DFT results

PBEsol predicts that niobium on the tungsten site at a pure edge dislocation with Burgers vector along ⟨100⟩ in W (Im-3m) (Burgers vector b = ⟨100⟩, ξ = ⟨011⟩, glide on (011), linear defect density of 1 per 8.9 Å) has a Nb nearest-neighbour distance at the dislocation core of 2.56 Å, a q_Löwdin(Nb) at the dislocation core of 0.14 e, a distance of the lowest-energy site from the dislocation core centre of 1.7 Å and an excess Voronoi volume of its most stable site in the clean dislocation core of 24.5 %.